First-principles data

Formula  Symmetry  System  Theory  Remark  Formation energy [eV per atom]  experiment
Pb₃S₂Se  C2/m  -  MS2  doubtful: it includes the strain energy of another functional's geometry  -0.53  -
monoclinic GaTe  C2/m  sheet, 1 layer  MACE-MPA-0+D3(BJ) (machine-learned potential)  -  -0.24  -
WZrSi  P6̄2m  -  r2SCAN  doubtful: it includes the strain energy of another functional's geometry  -0.55  -
polar orthorhombic ZrO₂  -  -  rev-vdW-DF2  doubtful: it includes the strain energy of another functional's geometry  -3.67  ZrO2 (phase not stated): formation enthalpy = -258.2 kcal/mol (298 K)
PtPd₃Ge₂Si₂  Cm  -  LDA  -  -0.59  -
In3Ga2Al2As7  R3m  -  PBEsol  -  -0.27  -
Sc₃GaIn₂N₆  P31m  -  PBE  -  -0.87  -
Te₅Se  C2  -  PBE+D3(BJ)  -  0.00  -
In₃AlSc₂N₆  C2/m  -  PBE  doubtful: it includes the strain energy of another functional's geometry  -0.57  -
TiSiO4  Cmmm  -  revTPSS  doubtful: it includes the strain energy of another functional's geometry  -2.81  -
Ni2SbPS6  P31m  sheet, 1 layer  SevenNet-l3i5 (machine-learned potential)  doubtful: it includes the strain energy of another functional's geometry  -0.18  -
BN  P6̄m2  free-standing 2D crystal, 1 layer  LDA  -  -1.52  -
WP₂  Cmc2₁  -  r2SCAN  -  -0.41  -
ordered Hf₀.₂₅Zr₀.₂₅Ti₀.₅Si₂  Cm  -  rev-vdW-DF2  doubtful: it includes the strain energy of another functional's geometry  -0.58  -
ordered Cd₀.₅Hg₀.₅I₂  P4̄m2  -  PBE+D3  -  -0.71  -
AlNaGe  P4/nmm  -  SevenNet-l3i5 (machine-learned potential)  -  -0.21  -